Calculated properties

cadmium selenide (space group F-43m), cleavage fracture on (100) planes, cleavage between adjacent Se and Cd planes spaced 1.53 Å apart
functional: PBEsol on rescaled r²SCAN geometries
remark: not checked against measurements; may be of another magnetic state
critical stress σ_c for rigid cleavage, estimated at the r²SCAN peak-stress opening: 15.5 GPa